1. ZnBeTeSe (Cc): LDA calculated band gap 2.02 eV
2. AuNbTi2 (Fm-3m): HISS+SOC calculated band gap 0.00 eV